DFT results

Formula, Space group, Case, Functional, Remark, E_vac − E_CBM [eV]
potassium trifluorostannate(II), R-3, "(10-11) facet, film 16.0 angstroms in thickness", PBEsol, -, 1.41
In₃Ga₃S₂Te₄, Cm, "isolated sheet, 2-layer slab", rVV10, -, 4.49
barium magnesium sulfide (BaMgS₂), Pnma, "(100) facet, film 10.7 angstroms in thickness", r2SCAN+SOC, -, 3.40
indium gallium telluride (InGaTe₂), -, isolated sheet, r2SCAN, doubtful, 3.95
BeZnGe₂As₄, I-4, "(100) facet, film 8.3 angstroms in thickness", r2SCAN+D3(BJ)-ATM, -, 4.69
Cd₄MnS₄Se, I-4, "(100) facet, film 9.2 angstroms in thickness", r2SCAN, -, 4.03
FrAsSe₃, P2₁, "(100) facet, film 19.8 angstroms in thickness", sX-LDA, -, 3.30
CsH₂N, -, "(110) slab, around 10 Å in thickness, indices relative to the ordered structure's axes", HSE06, -, 0.79
InSbS, Cm, "isolated sheet, 1L", HSE06+D3, doubtful, 5.11
CaTlSbCl₆, P312, "(11-20) facet, film 3.5 angstroms in thickness", PBEsol, -, 4.20
copper tin bismuth telluride (CuSnBiTe₃), P2₁/m, "(010) facet, film 8.5 angstroms in thickness", PBEsol, -, 3.98
BaMnP₂S₈, P-3, "(11-20) facet, film 8.7 angstroms in thickness", PBEsol, -, 5.50
AsP, P3m1, "isolated sheet, 4-layer slab", HSE06+D3(BJ), doubtful, 5.31
hexagonal delafossite YCuO₂, -, "(11-20) facet, film 5.3 angstroms in thickness", HISS, -, 1.42
Ag₂GeSSe₂, Cmc2₁, "(100) facet, film 12.1 angstroms in thickness", LDA, -, 4.95
In3Ga2As4Sb, Cm, "(010) surface, 4.2 Å film", vdW-DF3-opt2, -, 3.86
Li₂BaSiTe₄, I-42m, "(100) facet, film 11.2 angstroms in thickness", r2SCAN, -, 4.11
Al2GeS, I-42d, "(110) surface, 9.9 Å film", HSE06, -, 4.38
Rb2PtH6, Fm-3m, "(110) surface, 6.0 Å film", r2SCAN, -, 0.87
dibarium trisilicate, P2₁/c, "(001) facet, film 13.9 angstroms in thickness", LDA, -, 2.35
In₂GeS, I-42d, "(110) facet, film 6.3 angstroms in thickness", PBEsol, -, 4.31
FeAsSe, P21/c, "(010) surface, 11.6 Å film", HSE06, -, 4.40
KRhTe2, R3m, "(11-20) surface, 8.2 Å film", HSE06, -, 3.19
GaAl3P2Sb2, Cm, "(010) surface, 10.3 Å film", PBEsol, -, 4.49
barium copper oxide (Ba₃Cu₂O₅), Immm, "(010) facet, film 6.1 angstroms in thickness", HSE06, -, 2.73
platinum disulphide, -, isolated sheet, HSE06, -, 4.37
InTaOBr₄, C2, "isolated sheet, 2-layer slab", HSEsol+SOC, -, 5.03
TiBr2, -, sheet, HSE06, -, 4.06
Cs₂RuO₂Cl₄, I4/mmm, "(100) facet, film 14.5 angstroms in thickness", r2SCAN, -, 5.19
Zn₄S₃Te, R3m, "(11-20) facet, film 5.9 angstroms in thickness", HSE12s+SOC, -, 3.23
calcium magnesium germanide (CaMgGe), Pnma, "(100) facet, film 14.8 angstroms in thickness", HSE03+SOC, -, 1.85
MgSb₂F₈, -, "neutral Sb vacancy in a sheet, supercell of 33 atoms", r2SCAN+D3(BJ)-ATM, -, 7.60